Computed values

Ni3Ag3Au2In16 in I222 by SevenNet-l3i5 (machine-learned potential) → largest normal-mode wavenumber at the simulation cell's Brillouin-zone center 154.3 cm⁻¹, ΔH_mix relative to Ag3AuIn8 (Ibam) and Ni3AuIn8 (Ibam) 18.64 meV/atom
monoclinic Mg2SnGeO6 in C2/m by rigid-ion Morse (force field) → largest normal-mode wavenumber at the simulation cell's Brillouin-zone center 828.0 cm⁻¹
orthorhombic Ta3WAl12 in Immm by EAM (force field) → largest normal-mode wavenumber at the simulation cell's Brillouin-zone center 322.5 cm⁻¹, ΔH_mix relative to TaAl3 (I4/mmm) and WAl3 (I4/mmm) -0.610 meV/atom
orthorhombic MgBe5NiO8 in Immm by MACE-MPA-0+D3(BJ) (machine-learned potential) (remark: doubtful: it relaxed to a cell whose proportions differ from the given one's by over 8%) → largest normal-mode wavenumber at the simulation cell's Brillouin-zone center 700.3 cm⁻¹, ΔH_mix relative to Mg6NiO8 (Fm-3m) and Be6NiO8 (Fm-3m) 50.65 meV/atom